formula  space group  case  method  remark  surface energy [J/m²]
(100)-oriented InAl₂As₃ surface  I-4m2  6.1 Å thick layer  revPBE  doubtful: it includes the strain energy of another functional's geometry  0.59
(010)-oriented cotunnite-type CaH₂ surface  Pnma  7.1 Å thick layer  r2SCAN  -  0.71
In2AlAs2Sb  P3m1  (11-20) surface, 6.5 Å film  PBEsol  -  0.59
fluorite-type LaH2  Fm-3m  (110) surface, 9.9 Å film  WC  -  1.00
(001)-oriented W₃GeSi₅ surface  C2  19.9 Å thick layer  PBEsol  -  2.16
(110)-oriented TiAg surface  P4/nmm  8.0 Å thick layer  r2SCAN  doubtful: it includes the strain energy of another functional's geometry  1.80
valentinite (Sb₂O₃)  -  (001)-oriented surface, 8.1 Å thick layer  MACE-MPA-0 (machine-learned potential)  -  0.62
(110)-oriented Ti₂HfCN₂ surface  I4/mmm  8.8 Å thick layer  PET-OMat-S (machine-learned potential)  -  1.07
(111)-oriented La₂MnGa₆ surface  Fm-3m  5.1 Å thick layer  MACE-MPA-0 (machine-learned potential)  -  0.98
TiFeSb  F-43m  (110) surface, 8.3 Å film  MACE-MPA-0 (machine-learned potential)  -  1.40
Tl2As2TiS6  P-3  (10-10) surface, 5.7 Å film  r2SCAN  doubtful: it includes the strain energy of another functional's geometry  0.31
CoNiGeSi  P21  (001) surface, 13.8 Å film  PBE  -  0.95